Computed values

Within TASK, a Zn vacancy near the interface of amorphous Al2O3 on ZnO(11-20) (2.3 Å deep in ZnO, measured from interface 1) (remark: one site in one model; the same calculation in HSE06 missed its lab check) is found to have an E(+1/-1) − EV, with EV of ZnO of 0.15 eV and an E(-1/-2) − EV, with EV of ZnO of 0.45 eV.